Calculated properties

* (100) surface of Si0.5Ge0.5 in the 2×1 reconstruction with one H at each end of every dimer, etch step (*GeH)(*Si)2SiH + H2O(g) → (*GeH)(*Si)SiH(OH) + *SiH (H2O breaking the Si-Si back bond), at the Si that starts bonded to H at 1.49, Si at 2.35, Si at 2.36 and Ge at 2.46 Å, whose 2.36 Å bond breaks, 1.22 nm² cell: r²SCAN+rVV10 (remark: this method missed its lab check on barriers; one random arrangement of the alloy) Ea (from the adsorbed state) 1.53 eV, E(TS) − E(separated reactants) 1.28 eV, ΔE‡_rev 1.46 eV, overall activation energy (maximum energy increase from any state to any subsequent state) 1.53 eV
* clean Si(111)-2×2 with adatoms, reaction Ge2H6(g) → GeH3* + GeH3* (dissociative adsorption; GeH3 goes to the Si rest atom and GeH3 to the Si adatom) at an adatom and the nearest rest atom (bare Si and bare Si), 1.54 nm² cell: RPBE//r²SCAN+rVV10 (remark: r2SCAN+rVV10 missed its lab check on barriers) Ea from the adsorbed state 0.51 eV, apparent activation energy (TS relative to the separated reactants) 0.73 eV, backward reaction barrier 2.21 eV, overall activation energy, largest rise from any state to a later one 0.73 eV
* (101)-oriented α-cristobalite SiO2 with 4.9 single surface silanol groups per square nanometer, etch step (*NH)2(*O)SiF + HF(g) → (*NH)2SiF2 + *OH (HF breaking the Si-O back bond; NH in place of two of the site's O neighbours), 1.63 nm² cell: rev-vdW-DF2//r²SCAN+rVV10 (remark: r2SCAN+rVV10 missed its lab check on barriers) Ea (from the adsorbed state) 1.69 eV, E(TS) − E(separated reactants) 1.06 eV, ΔE‡_rev 1.16 eV